Simulation summary

rev-vdW-DF2 predicts that SiH$_{4}$ adsorbed on the Ni/Si termination of NiSi(111) (remark: this method missed its lab check) has an adsorption energy (negative if bound) of -0.27 eV.
r²SCAN+rVV10 gives the band of the Mo-Cl stretch of Cl bonded to Mo (2 modes per cell) at the reacting site after the step O-H* + MoCl5 → O-MoCl4* + HCl on (0001)-oriented α-Al$_{2}$O$_{3}$ with a hydroxylated surface (15.3 bridging OH sites/nm²) (1.4 nm² cell) (remark: such values missed their lab check in r2SCAN+rVV10; the product may have lower forms; less sure, as it couples to atoms that were held) a harmonic wavenumber (intensity-weighted mean) of 354 cm-1 and a harmonic wavenumber with D in place of H of 348 cm-1.
r²SCAN+rVV10 gives Sc_Ga + Sc_Ga defect pair at the 180° domain wall parallel to (21$\bar{3}$0) in hexagonal wurtzite GaN (an IDB* with a kink every 2½ cells, whose step moves those kinks, charge 0, defect at (0.333, 0.667, 0) and (-0.333, 0.333, -0.5) of the non-polar parent's cell, one defect per 87 Å² of wall) (remark: not checked against measurements) a binding energy to the wall (positive if they attract) of 0.230 eV and a size of its energy difference between the two domains of 0.000 eV.
PBE0-D3(BJ) gives the gas-phase reaction W(NEtMe)6 + NH3 → W(NH2)(NEtMe)5 + HNEtMe a magnitude of the transition state's imaginary frequency of 121 cm-1, a N-H distance in the transition state (breaking bond) of 1.039 Å, a W-N distance in the transition state (breaking bond) of 2.763 Å, a N-H distance in the transition state (forming bond) of 1.696 Å and a W-N distance in the transition state (forming bond) of 2.261 Å.
DD-r²SCAN gives S on the Si site in 4H-SiC (space group P6$_{3}$mc) (in its lowest form at each charge) (remark: not checked against measurements) a relaxation volume (charge 0) of 3.9 Å³, a slope of the formation energy with tensile biaxial strain in the (001) plane (charge 0) of -183 meV/%, a slope of the formation energy with tensile strain under uniaxial stress along [100] (charge 0, minimum over orientations) of -120 meV/% and a slope of the formation energy with tensile strain under uniaxial stress along [100] (charge 0, maximum over orientations) of 21 meV/%.
HSE06 on r²SCAN geometries gives an O atom (bonded to 1 In and 2 Ga; 3.16 Å from the defect) at interstitial H (charge +1; as a hydroxyl; nearest metals In at 2.4 Å, Ga at 2.5 Å, In at 2.6 Å, Ga at 3.0 Å and Ga at 3.4 Å) in amorphous In-Ga oxide (In:Ga = 1:5) (remark: such values missed their lab check; a learned potential made the glass) a quadrupole coupling C_Q of ¹⁷O of 4.22 MHz.
ωB97M-V//ωB97X-D3(BJ) gives the gas-phase ion-pair formation e⁻ + Hf(MeCp)Me(OMe) → HfMe(OMe)⁺ + MeCp⁻ + e⁻ (remark: not checked against measurements) a thermochemical threshold energy at 0 K of 9.03 eV.
r²SCAN+rVV10 predicts that F$_{2}$/hydroxylated m-ZrO$_{2}$($\bar{1}$11), bridging OH density 4.5 nm⁻² (coverage 0.75 per nm², reacted: split into 2 × F (on Zr), 1 F-F bond opened) has a net Bader charge on the adsorbate's original atoms of -1.51 e and a vacuum level shift on adsorption of 0.37 eV.
HSE06 (relaxed in HSE06) + transition-state theory with r²SCAN prefactors gives oxygen vacancy in amorphous Ga–Zn–O (Ga:Zn = 5:1) (174-atom sample no. 2) (remark: a learned potential made the glass; not checked against measurements) an activation energy of the defect's diffusivity (charge +2, 100 to 400 °C) of 1.63 eV and a log10 of the diffusivity's Arrhenius prefactor in cm²/s (charge +2, 100 to 400 °C) of -1.3.
r²SCAN+rVV10 gives Ta(NMe2)5 adsorbed on TiN(111), with a full layer of NH in the places of the next N (coverage 0.68 per nm², intact) (remark: an idealized termination) a shortest nonbonded distance from adsorbate H to surface H of 2.03 Å and a largest change in Ta-N bond length on adsorption of 0.021 Å.
ωB97M-V without VV10//ωB97X-D3(BJ) gives gaseous W(O)Me2 (name: dimethyloxotungsten) (remark: not checked against measurements; a ground state's spin is unsure) a mean static electronic polarizability of 10.7 Å³.
harmonic transition-state theory on r²SCAN+rVV10//rev-vdW-DF2 gives the reaction CH3CHCH2* → CH3CHCH* + H* on W(110) (remark: the same calculation in rev-vdW-DF2 missed its lab check on barriers) a log10 of the forward rate constant in s⁻¹ (200 °C) of 11.2, a log10 of the forward rate constant in s⁻¹ (300 °C) of 11.6, a log10 of the forward rate constant in s⁻¹ (400 °C) of 11.8, a log10 of the backward rate constant in s⁻¹ (300 °C, per site at unit coverages) of 3.7 and a log10 of the reaction probability per collision from the gas (300 °C) of 0.0.
DFT-PBEsol predicts that TiO$_{2}$:La (rutile, 2 La_Ti + 1 V_O in 8 f.u.) (lowest arrangement found, (001) film at 0% biaxial strain, space group P1, the ideal rutile cell's axes a ≤ b) (remark: not checked against measurements; the rutile cell is partly reconstructed) has a lattice constant a of 5.105 Å, a lattice constant b of 5.124 Å, a lattice constant c of 3.043 Å, a volume per formula unit of 38.57 Å³ and a largest deviation of a cell angle from 90° of 13.5 degrees.
optB88-vdW//r²SCAN+rVV10 predicts that the reaction MoOF4 → MoOF3* + F* (opening one of the surface's Si-Si bonds) on H/Si(100)-(2×1) at one H per dimer atom (1.18 nm² cell) (remark: r2SCAN+rVV10 missed its lab check on barriers; a lower path may exist; a spin crossing wasn't calculated; a structure isn't fully relaxed; an electron probably moves on adsorption) has an activation barrier (from the adsorbed state) of 1.22 eV.
r²SCAN+rVV10 gives one Mo atom on suspended graphene with a tetravacancy of one C and its three nearest neighbours, mono-H-terminated at all 6 rim atoms (where it lands) a Bader charge of Mo of 0.90 e, a Hirshfeld moment of Mo of 3.51 μB, a net spin moment of 4 μB and a shortest Mo-C distance of 2.13 Å.
ωB97M-V//ωB97X-D3(BJ) predicts that the gas-phase dissociative electron attachment e⁻ + IrH(PF3) → IrH + PF3⁻ (remark: not checked against measurements; unsure, as CCSD(T) disagrees; includes a large, rough spin-orbit shift) has a thermochemical threshold energy at 0 K of 2.39 eV.
DFT-r2SCAN predicts that the Li interstitial in alpha-quartz SiO$_{2}$ (charge +1, atom: Si with 4 O at 1.59 to 1.64 Å and 1 Li at 2.55 Å, 2.6 Å from the defect) has a Bader charge of Si (ground state) of 3.22 e and a change in the Bader charge of Si (from the perfect crystal) of -0.01 e.
TASK on r²SCAN geometries gives Ge-doped 3C-SiC (F-43m) with 3.12% of the Si sites substituted (1.5×10²¹ cm⁻³) (periodic array of neutral dopants, at the undoped r2SCAN lattice, no spin-orbit coupling) (remark: not checked against measurements) a shift of the valence band edge on doping (aligned at the host's cores) of 0.012 eV, a spectral weight kept by the valence band edge of 99 %, a share of the valence band edge on Ge of 1.3 %, a shift of the conduction band edge on doping (aligned at the host's cores) of 0.024 eV, a spectral weight kept by the conduction band edge of 99 % and a share of the conduction band edge on Ge of 2.5 %.
RPBE on rescaled r²SCAN geometries predicts that an unsupported (100) film with a thickness of 0.45 nm, made of cubic RuAl (space group Pm$\bar{3}$m) (3 atomic layers, both faces Al-terminated) has a density of states at the Fermi level of 0.575 states/(eV atom).
PBEsol ΔSCF on r²SCAN geometries predicts that an O atom (bonded to 1 Ti at 1.80 Å and 2 Hf at 2.10 to 2.50 Å; 2.8 Å from the defect's centre; 1.9 Å into the amorphous HfO2 from the electrode's outer plane) at O on N's site (in the electrode's outer plane) in a stack of TiN(001)/amorphous HfO$_{2}$/TiN(001) with an excess of 5.2 O atoms nm⁻² (remark: atoms' shifts narrowly missed their lab check; one small model of the interface; the stack has a lower, rebuilt form; the oxide's binding energies are probably too high) has a core-level O 1s binding energy (from the Fermi level, calibrated to one measured line) of 529.88 eV.
r²SCAN ΔSCF on r²SCAN+rVV10 geometries gives a C atom (bonded to 3 H and Si; one of 3 alike) of intact adsorbed SiMe3Cl on bare C54-TiSi2(001) (coverage 0.64 per nm²) (remark: not checked against measurements; the thin slab distorts; the surface is metastable, as it has a lower form; at best metastable, as a reacted form is lower; a charge-transfer final state, so the main line may lie higher) a core-level C 1s binding-energy shift (relative to C bonded to 3 H and Si in gaseous SiMe3Cl, after adding the adsorbate-free surface's work function) of -0.37 eV and a final-state (screening) part of the C 1s shift (relative to C bonded to 3 H and Si in gaseous SiMe3Cl, after adding the adsorbate-free surface's work function) of -1.26 eV.
HSE06 on r²SCAN geometries predicts that an O atom (bonded to 2 In, 1 Ga and 1 Zn; 3.56 Å from the defect) at interstitial H (charge -1; as a hydroxyl; nearest metals Ga at 2.3 Å, Zn at 2.5 Å, Ga at 2.6 Å, In at 2.8 Å and In at 2.8 Å) in amorphous indium gallium zinc oxide with an atomic ratio of In:Ga:Zn = 3:2:1 (remark: such values missed their lab check; a learned potential made the glass; metals trap two of the electrons, and in HSE06 such forms are almost never as stable as charge +1; includes a lasting rearrangement of the glass) has a quadrupole coupling C_Q of ¹⁷O of -1.71 MHz.
DD-r²SCAN gives As on the O site in monoclinic HfO$_{2}$ (space group P2$_{1}$/c) (on the O site with 3 Hf neighbours at a mean 2.08 Å, net spin 0 μB at charge +1 and 1 μB at charge 0) (remark: it has rearranged away from the named sites; a lower electronic state was found; one charge is never the lowest (negative U); the host also self-traps holes; such values missed their lab check) an emission width at 0 K (hole capture at charge 0) of 0.46 eV.
DD-PBE0 on HSE06 geometries gives a vacancy on the Al sublattice paired with the H interstitial in wurtzite AlN (charge +1, spin 3/2, about Cs symmetry, nucleus: H with 1 N at 1.02 Å, part of the defect, 2.61 Å from the atom with the most spin) (remark: a state with opposed spins is lower; the ground state is unsure) an isotropic ¹H hyperfine coupling a of 0.17 MHz, an axial ¹H hyperfine coupling b (A∥ = a + 2b) of 1.96 MHz and a net spin on the atom (in its Voronoi cell) of 0.047 electrons.